InGaZnO4 (amorphous, quench rate = 270 K/ps), O atom (bonded to 1 In and 2 Ga; 3.98 Å from the defect) at interstitial H (charge -1; as a hydroxyl; nearest metals Ga at 2.5 Å, Ga at 2.6 Å, Zn at 2.6 Å, In at 2.7 Å and Ga at 2.8 Å) by r2SCAN (remark: not checked against measurements; a learned potential made the glass; it may ionize in a larger cell; metals trap two of the electrons, and in HSE06 such forms are almost never as stable as charge +1; includes a lasting rearrangement of the glass; without the cell's charged background, about 0.2 eV higher per unit of positive charge; with the core hole its sign may differ) -> ΔE_B(O 1s, initial state) with respect to the pristine-film O average -0.10 eV, change in the atom's initial-state O 1s binding energy on introducing the defect -0.08 eV
indium gallium oxide (amorphous, 1 In per 5 Ga), O atom (bonded to 3 Ga; 2.56 Å from the defect) at an O vacancy holding two H (charge 0; as two H on metals; the missing O was bonded to 1 In and 3 Ga; nearest metals Ga at 2.1 Å, Ga at 2.1 Å, In at 2.3 Å, Ga at 2.8 Å and In at 3.5 Å) by r2SCAN (remark: not checked against measurements; a learned potential made the glass; with the core hole its sign may differ) -> ΔE_B(O 1s, initial state) with respect to the pristine-film O average 0.16 eV, change in the atom's initial-state O 1s binding energy on introducing the defect -0.18 eV
indium zinc oxide (amorphous, 1 In per 2 Zn), O atom (bonded to 4 Zn; 3.41 Å from the defect) at interstitial H (charge +1; as a hydroxyl; nearest metals Zn at 2.4 Å, Zn at 2.6 Å, Zn at 2.6 Å, In at 2.7 Å and In at 2.8 Å) by r2SCAN (remark: not checked against measurements; a learned potential made the glass; without the cell's charged background, about 0.2 eV higher per unit of positive charge; with the core hole its sign may differ) -> ΔE_B(O 1s, initial state) with respect to the pristine-film O average 0.40 eV, change in the atom's initial-state O 1s binding energy on introducing the defect 0.22 eV
amorphous 3:1:2 indium-gallium-zinc oxide, O atom (neighbours In at 2.10 Å (which has 5 O), In at 2.18 Å (6 O), In at 2.25 Å (5 O), In at 2.32 Å (5 O); 1.45 Å from the defect) at an O vacancy holding one H (charge -1; as H on metal; the missing O was bonded to 3 In and 1 Zn; nearest metals Zn at 1.7 Å, In at 2.1 Å, In at 2.4 Å, In at 2.5 Å and In at 3.5 Å) by r2SCAN (remark: not checked against measurements; a learned potential made the glass; it may ionize in a larger cell; metals trap two of the electrons, and in HSE06 such forms are almost never as stable as charge +1; without the cell's charged background, about 0.2 eV higher per unit of positive charge; with the core hole its sign may differ) -> ΔE_B(O 1s, initial state) with respect to the pristine-film O average -0.14 eV, change in the atom's initial-state O 1s binding energy on introducing the defect -0.42 eV
amorphous 1:1:2 indium-gallium-zinc oxide, O atom (bonded to 1 In and 2 Zn; 3.98 Å from the defect) at interstitial H (charge -1; as a hydroxyl; nearest metals Ga at 2.5 Å, In at 2.7 Å, Ga at 2.8 Å, In at 3.0 Å and Zn at 3.1 Å) by r2SCAN (remark: not checked against measurements; a learned potential made the glass; the structure isn't a minimum in HSE06; metals trap two of the electrons, and in HSE06 such forms are almost never as stable as charge +1; includes a lasting rearrangement of the glass; without the cell's charged background, about 0.2 eV higher per unit of positive charge; with the core hole its sign may differ) -> ΔE_B(O 1s, initial state) with respect to the pristine-film O average -0.36 eV, change in the atom's initial-state O 1s binding energy on introducing the defect -0.25 eV
amorphous 2:1:2 indium-gallium-zinc oxide, O atom (bonded to 3 In and 1 Zn; 3.11 Å from the defect) at an O vacancy (charge 0; the missing O was bonded to 3 In; nearest metals In at 1.8 Å, In at 1.9 Å, In at 2.5 Å, In at 3.2 Å and Zn at 3.5 Å) by r2SCAN (remark: not checked against measurements; a learned potential made the glass; with the core hole its sign may differ) -> ΔE_B(O 1s, initial state) with respect to the pristine-film O average -0.02 eV, change in the atom's initial-state O 1s binding energy on introducing the defect -0.14 eV
amorphous 1:2:1 indium-gallium-zinc oxide, O atom (bonded to 1 In and 2 Ga; 3.40 Å from the defect) at an O vacancy (charge 0; the missing O was bonded to 3 Ga; nearest metals Ga at 1.5 Å, Ga at 1.7 Å, Ga at 2.6 Å, Ga at 3.4 Å and Zn at 3.4 Å) by r2SCAN (remark: not checked against measurements; a learned potential made the glass; with the core hole its sign may differ) -> ΔE_B(O 1s, initial state) with respect to the pristine-film O average -0.44 eV, change in the atom's initial-state O 1s binding energy on introducing the defect -0.25 eV
amorphous In2O3, O atom (bonded to 4 In; 3.78 Å from the defect) at an O vacancy holding one H (charge -1; as H on metal; the missing O was bonded to 3 In; nearest metals In at 2.1 Å, In at 2.4 Å, In at 2.5 Å, In at 3.2 Å and In at 3.6 Å) by r2SCAN (remark: not checked against measurements; a learned potential made the glass; it may ionize in a larger cell; metals trap two of the electrons, and in HSE06 such forms are almost never as stable as charge +1; includes a lasting rearrangement of the glass; without the cell's charged background, about 0.2 eV higher per unit of positive charge; with the core hole its sign may differ) -> ΔE_B(O 1s, initial state) with respect to the pristine-film O average -0.03 eV, change in the atom's initial-state O 1s binding energy on introducing the defect 0.18 eV